compound  system  theory  remark  core-level Mo 3d5/2 binding energy (from the Fermi level, calibrated to one measured line) [eV]  core-level Mo 3d5/2 binding-energy shift (relative to the substrate's own line) [eV]  initial-state part of the Mo 3d5/2 shift (relative to the substrate's own line) [eV]  final-state (screening) part of the Mo 3d5/2 shift (relative to the substrate's own line) [eV]
bare Mo(110)  surface Mo atom (bonded to 10 Mo, and to 3 C and Co of the adsorbate; 0.5 Å above the adsorbate-free surface's top heavy atom) beside intact adsorbed dicobalt hexacarbonyl tert-butylacetylene, coverage 0.65 per nm²  r2SCAN ΔSCF on r2SCAN+rVV10 geometries  its lab check passed, but had no case like this; partly dissociated, with a bond stretched by over 18%  227.95  0.06  0.11  -0.05